r2SCAN meta-GGA run on Mg3Zn2In (P4/mmm) finished: number of 3d electrons per zinc atom in filled states = 10, normalized first moment of the occupied Zn 3d projected density of states about EF = -7.73 eV, number of 5s electrons per indium atom in filled states = 1.5, normalized first moment of the occupied In 5s projected density of states about EF = -5.49 eV, number of 5p electrons per indium atom in filled states = 2.9, normalized first moment of the occupied In 5p projected density of states about EF = -3.10 eV
r2SCAN meta-GGA run on TiNbMo2 (Fm-3m) finished: Bader partial charge averaged over Ti sites = 1.15 e, Bader partial charge averaged over Nb sites = 0.42 e, Bader partial charge averaged over Mo sites = -0.79 e
r2SCAN + spin-orbit coupling run on CrRuIr6 (P4/mmm) finished: orbital moment μL of Cr for spins parallel to the c axis = 0.077 μ_B, orbital moment μL of Ru for spins parallel to the c axis = -0.003 μ_B, m_orb(Cr) for M ∥ a = 0.060 μ_B, m_orb(Ru) for M ∥ a = 0.024 μ_B
r2SCAN meta-GGA run on NdMg12 (I4/mmm) finished: Bader partial charge averaged over Nd sites = 1.11 e, Bader partial charge averaged over Mg sites = 0.62 e
r2SCAN meta-GGA run on Ni2SbAs (Pbcm) finished: number of 3d electrons per nickel atom in filled states = 8.9, normalized first moment of the occupied Ni 3d projected density of states about EF = -2.37 eV, number of 5s electrons per antimony atom in filled states = 1.7, normalized first moment of the occupied Sb 5s projected density of states about EF = -10.06 eV, number of 5p electrons per antimony atom in filled states = 3.4, normalized first moment of the occupied Sb 5p projected density of states about EF = -4.25 eV
r2SCAN meta-GGA run on VPdAu6 (P4/mmm) finished: absolute value of the spin moment μS at the V site (SOC included) = 2.53 μ_B
r2SCAN meta-GGA run on RhIr2Te6 (C2/m) finished: imaginary part of the interband dielectric function at 3 eV = 20, imaginary part of the interband dielectric function at 5 eV = 7.5
r2SCAN meta-GGA run on Sn2AsS (R-3m) finished: optical absorption per unit volume of a small spherical particle in water between 400 and 700 nm = 8.4 μm²/μm³, optical absorption per unit volume of a small spherical particle in water between 700 and 1350 nm = 5.7 μm²/μm³
r2SCAN meta-GGA run on copper aluminate (Fd-3m) finished: largest magnetic moment from the spin density integrated over an atomic sphere = 0.69 μ_B
r2SCAN+rVV10 shifted to the HSE06 gap run on Sr6Sb3P (P21/c) finished: real part of the refractive index at 589 nm with the electric field 6° off the a axis = 3.51, index of refraction at 589 nm almost perpendicular to the ab-plane = 3.67, RI at 589 nm (along b) = 3.83
r2SCAN meta-GGA run on Ti4FeRh5 (P4/mmm) finished: Bader partial charge averaged over Ti sites = 1.48 e, Bader partial charge averaged over Fe sites = 0.46 e, Bader partial charge averaged over Rh sites = -1.27 e
r2SCAN+rVV10 shifted to the HSE06 gap run on HgCd2S3 (Cc) finished: calculated optical absorption onset relative to Eg = 0.02 eV, E_onset (direct absorption, α = 10/μm) = 2.74 eV, linear absorption coefficient (direct transitions, 589 nm) = 6.4 per μm, ideal PCE at 0.5 μm absorber thickness (direct transitions only) = 30.7 %